First-principles data

Calculations on Sc3Pd2Pt (space group P4/mmm) with DFT-PBEsol yield a cell volume per atom of 17.4 Å3/atom.
With DFT (LDA), we obtain for monoclinic Rb₂KTlCl₄ (space group P2/m) a lowest zone-centre optic mode frequency (negative when imaginary) of 35.19 1/cm, a ⟨ε∞⟩ of 2.979 and a n_avg (long-wavelength limit, mean over directions) of 1.726.
Calculations on orthorhombic Ba₂Ti₃MnAs₄O₂ (space group Fmmm) with DFT-r2SCAN (remark: doubtful) yield a cell volume per atom of 20.0 Å3/atom.
Calculations on CdAl4As4Te (space group R3m) with DFT-PBEsol yield a cell volume per atom of 24.7 Å3/atom.
With HSE06+D3(BJ), we obtain for orthorhombic Ta₂NbPtS₈ (space group Pmm2) a calculated energy gap of 0.00 eV.
With DFT-PBEsol, we obtain for PbCrF6 (space group R-3) (on the lattice of CaCrF6) an avg. NN distance rNN of 1.903 Å and a mean bond length between the Pb site and its 6 nearest neighbours of 2.441 Å.
Calculations on trigonal Li₂H₆PtO₆ (space group P3̄) (biaxially strained by -1.5% in the (0001) plane) with GW (G0W0 from HSE06) yield a calculated lowest direct band-gap energy E_dir of 6.153 eV.
Calculations on rhombohedral ordered Cd₀.₂Zn₀.₈S₀.₆Te₀.₄ (space group R3m) with DFT-r2SCAN yield a cell volume per atom of 24.2 Å3/atom.
Calculations on monoclinic CuAl₂Se₃Br (space group Cm) (in the unit cell of CuAl₂Se₃I) with DFT-r2SCAN (remark: without LO-TO splitting) yield a maximum zone-center phonon frequency (no LO-TO splitting) of 397 1/cm.
Calculations on orthorhombic TiNiGe (space group Pnma) with DFT-r2SCAN yield a calculated energy gap of 0.00 eV.
Calculations on monoclinic ZnWSe₄ (space group C2/c) with rVV10 yield a lowest zone-centre optic mode frequency (negative when imaginary) of 22.64 1/cm.
With AM05, we obtain for cubic YZrIn₄ (space group F4̄3m) a ΔEf of -0.27 eV/atom.
Calculations on hexagonal AuCuGa₂O₄ (space group P6̄m2) with DFT-HSE06 yield a calculated energy gap of 1.53 eV.
With vdW-DF-cx, we obtain for tetragonal CrNi₂Pd (space group P4/mmm) a cell volume per atom of 11.9 Å3/atom.
With DFT-HSE06, we obtain for orthorhombic lithium stannate (space group Cmc2₁) a calculated energy gap of 3.79 eV.
Calculations on trigonal Hf₃PtS₃Se₅ (space group P3m1) (+2% biaxial (0001) strain at constant perpendicular cell length) with r2SCAN+rVV10 yield an avg. NN distance rNN of 2.587 Å, a shortest Se–neighbor distance in the first coordination shell of 2.510 Å and a longest Se–X distance (X = first-shell neighbor) of 2.687 Å.